DFT results

Q: What does r2SCAN meta-GGA give for Ni3Fe5 (Cmmm)?
A: The ratio of the second-greatest to the greatest of the three principal plasma energies is 0.99, the share of sunlight that a flat surface absorbs is 35 %, the transmittance of daylight through a film 10 nm thick is 22 %, the plasmonic quality −ε1/ε2 at 633 nm is 0.19, the reflectance at 633 nm is 59 % and the contrast of the reflectance between polarisations at 633 nm is 6 points.

Q: What does Boltzmann equation in r2SCAN+U, with Ba's mass set to 40 give for Cr2BaO4 (Pmmn) (temperature: 300, mass of: Ba, mass: 40.0)?
A: The mean width of the phonons, as a share of their frequency, at 300 K by the Boltzmann equation in r2SCAN+U, with one element's mass changed is 0.79 %, the share of the lattice thermal conductivity that is tunnelling between modes at 300 K by the Boltzmann equation in r2SCAN+U, with one element's mass changed is 2.87 %, the share of the heat-carrying phonons' scattering that is by four-phonon collisions at 300 K by the Boltzmann equation in r2SCAN+U, with one element's mass changed is 2.9 % and the free path beyond which half of the heat is carried at 300 K by the Boltzmann equation in r2SCAN+U, with one element's mass changed is 61.1 nm.